Calculated properties

crystal & space group & system & theory & remark & result \\
\hline
Si$_{2}$CGe & No. 156 & -3.6% [0001] uniaxial strain & LDA & - & lowest Γ-point phonon frequency excluding acoustic modes (imaginary reported as negative) 96.02 cm^-1 \\
alpha-disodium disulfide & - & P = 0.5 GPa & PET-OMAD-S (machine-learned potential) & - & lowest Γ-point phonon frequency excluding acoustic modes (imaginary reported as negative) 58.43 cm^-1 \\
w-boron nitride & - & ε$_{biax}$ = -1% in the (10$\bar{1}$0) plane & non-SCC DFTB (tight binding) & - & lowest Γ-point phonon frequency excluding acoustic modes (imaginary reported as negative) 468.1 cm^-1 \\
magnesium silicon nitride (MgSiN$_{2}$) & No. 156 & ε$_{biax}$ = +0.5% in the (0001) plane & RPBE & - & lowest Γ-point phonon frequency excluding acoustic modes (imaginary reported as negative) 210.3 cm^-1; average high-frequency dielectric constant 4.814; n$_{avg}$ (long-wavelength limit, mean over directions) 2.194 \\
Sc$_{2}$Se$_{2}$Te & - & sheet & PBEsol & - & lowest Γ-point phonon frequency excluding acoustic modes (imaginary reported as negative) 59.96 cm^-1 \\
GeSiN$_{2}$O & No. 9 & +1% [010] uniaxial strain & PBEsol & - & lowest Γ-point phonon frequency excluding acoustic modes (imaginary reported as negative) 161.3 cm^-1; average high-frequency dielectric constant 3.705; n$_{avg}$ (long-wavelength limit, mean over directions) 1.925 \\
moly disulfide (MoS$_{2}$) & - & sheet, ε$_{biax}$ = -0.8% in plane & PET-OMAD-S (machine-learned potential) & - & lowest Γ-point phonon frequency excluding acoustic modes (imaginary reported as negative) 270.0 cm^-1 \\
thortveitite-type magnesium diarsenate & - & (010) in-plane biaxial strain of +3%, no out-of-plane cell relaxation & PET-OMat-S (machine-learned potential) & - & lowest Γ-point phonon frequency excluding acoustic modes (imaginary reported as negative) -88.34 cm^-1 \\
titanium monoaluminide (TiAl) & No. 187 & ε$_{biax}$ = -1.6% in the (11$\bar{2}$0) plane & PET-OMat-S (machine-learned potential) & - & lowest Γ-point phonon frequency excluding acoustic modes (imaginary reported as negative) 165.1 cm^-1 \\
Fe$_{3}$Cu$_{3}$Sb$_{2}$ & No. 115 & - & MACE-MPA-0 (machine-learned potential) & - & lowest Γ-point phonon frequency excluding acoustic modes (imaginary reported as negative) 73.59 cm^-1 \\
GaAl$_{2}$As$_{3}$ & No. 156 & - & PET-MAD-S 1.6 (machine-learned potential) & - & lowest Γ-point phonon frequency excluding acoustic modes (imaginary reported as negative) 63.05 cm^-1 \\
Cs$_{2}$FCl & No. 127 & - & vdW-DF-C09 & - & lowest Γ-point phonon frequency excluding acoustic modes (imaginary reported as negative) 17.36 cm^-1 \\
Mg2PdZn & P4/mmm & - & PET-OMat-S (machine-learned potential) & - & lowest Γ-point phonon frequency excluding acoustic modes (imaginary reported as negative) 97.65 cm^-1 \\
Be & P63/mmc & at 16 GPa & PBEsol & - & lowest Γ-point phonon frequency excluding acoustic modes (imaginary reported as negative) 514.7 cm^-1 \\
NiFe$_{2}$ & No. 225 & - & PET-OMat-S (machine-learned potential) & - & lowest Γ-point phonon frequency excluding acoustic modes (imaginary reported as negative) 193.8 cm^-1 \\
RbCdSb & P4/nmm & +1.2% biaxial strain in the (001) plane & PBEsol & - & lowest Γ-point phonon frequency excluding acoustic modes (imaginary reported as negative) 39.59 cm^-1 \\
2H-copper(I) gallium oxide & No. 194 & ε$_{biax}$ = -1.5% in the (0001) plane & PET-OMAD-S (machine-learned potential) & - & lowest Γ-point phonon frequency excluding acoustic modes (imaginary reported as negative) 47.70 cm^-1 \\
LaSi$_{2}$TaO$_{8}$ & No. 119 & - & SevenNet-0+D3(BJ) (machine-learned potential) & - & lowest Γ-point phonon frequency excluding acoustic modes (imaginary reported as negative) 89.81 cm^-1 \\
ZrSiC2 & P3m1 & - & PBEsol & - & lowest Γ-point phonon frequency excluding acoustic modes (imaginary reported as negative) 19.54 cm^-1 \\
MgZnO$_{2}$ & No. 123 & ε$_{biax}$ = -3% in the (001) plane & PBEsol & - & lowest Γ-point phonon frequency excluding acoustic modes (imaginary reported as negative) 171.5 cm^-1; average high-frequency dielectric constant 4.174; n$_{avg}$ (long-wavelength limit, mean over directions) 2.043; optical birefringence (extraordinary minus ordinary) 0.032 \\
Ti$_{4}$NbN$_{5}$ & No. 166 & - & PET-OMAD-S (machine-learned potential) & - & lowest Γ-point phonon frequency excluding acoustic modes (imaginary reported as negative) 121.9 cm^-1 \\
AsGa$_{3}$N$_{4}$ & No. 156 & - & PBEsol & - & lowest Γ-point phonon frequency excluding acoustic modes (imaginary reported as negative) -31.62 cm^-1 \\
GeSSe & No. 156 & - & PBE+D3(BJ) & - & lowest Γ-point phonon frequency excluding acoustic modes (imaginary reported as negative) 143.9 cm^-1 \\
HfVS$_{4}$ & No. 7 & - & PET-OMat-S (machine-learned potential) & - & lowest Γ-point phonon frequency excluding acoustic modes (imaginary reported as negative) 81.25 cm^-1 \\
Ni$_{3}$Cu$_{3}$InBi & No. 6 & - & SevenNet-l3i5 (machine-learned potential) & doubtful: it relaxed to a cell whose proportions differ from the given one's by over 8% & lowest Γ-point phonon frequency excluding acoustic modes (imaginary reported as negative) 37.04 cm^-1 \\
Sr$_{2}$BN$_{2}$Br & No. 166 & ε$_{biax}$ = -3% in the (0001) plane & PBEsol & - & lowest Γ-point phonon frequency excluding acoustic modes (imaginary reported as negative) 54.32 cm^-1; average high-frequency dielectric constant 3.773; n$_{avg}$ (long-wavelength limit, mean over directions) 1.942; optical birefringence (extraordinary minus ordinary) 0.104 \\
Y$_{2}$CdS$_{4}$ thiospinel & - & P = 0.5 GPa & PBEsol & - & lowest Γ-point phonon frequency excluding acoustic modes (imaginary reported as negative) 51.61 cm^-1; optical birefringence (extraordinary minus ordinary) 0.000 \\
tetragonal silicon(IV) sulfide & No. 122 & ε$_{biax}$ = +0.8% in the (001) plane & revPBE+D3(BJ) & doubtful: it relaxed to a cell whose proportions differ from the given one's by over 8% & lowest Γ-point phonon frequency excluding acoustic modes (imaginary reported as negative) 142.0 cm^-1 \\
galena (PbS) & Fm-3m & +1.5% uniaxial strain along [001], other dimensions held & LDA & - & lowest Γ-point phonon frequency excluding acoustic modes (imaginary reported as negative) 50.86 cm^-1 \\
Bi2Te2ClI & P3m1 & - & PET-OMAD-S+D3(BJ) (machine-learned potential) & - & lowest Γ-point phonon frequency excluding acoustic modes (imaginary reported as negative) 23.19 cm^-1 \\
LiPb2LaTi4O12 & I4/mmm & - & LDA & - & lowest Γ-point phonon frequency excluding acoustic modes (imaginary reported as negative) -194.0 cm^-1 \\
ScGa$_{5}$N$_{6}$ & No. 8 & - & MACE-MPA-0 (machine-learned potential) & - & lowest Γ-point phonon frequency excluding acoustic modes (imaginary reported as negative) 122.0 cm^-1 \\